MACE-MPA-0 (machine-learned potential) run on Ni1 Ru2 W1 in P4/mmm, No. 123 finished: G_VRH = 145.2 GPa, E_VRH = 377.8 GPa, single-crystal elastic constant C11 = 502.2 GPa, single-crystal elastic constant C12 = 213.9 GPa, single-crystal elastic constant C13 = 255.2 GPa, single-crystal elastic constant C33 = 406.6 GPa
hybrid DFT (HSE06) run on ZnO in I4cm, -4.5% biaxial strain in the (110) plane, other dimensions held finished: computed VBM–CBM gap = 2.84 eV; vs experiment: unstrained ZnO (phase not stated): band gap 3.37 eV (direct, bulk, approximate)
DFT (r2SCAN) run on Ag1 Cl3 Na2 in Immm, No. 71, (001) in-plane biaxial strain of +1% (remark: without LO-TO splitting) finished: ω_max(Γ) = 182 1/cm
DFT-PBEsol run on Al2 Zn1 Zr1 in P4/mmm, No. 123, same cell size and shape as ZrAuAl₂ (remark: without LO-TO splitting) finished: ω_max(Γ) = 313 1/cm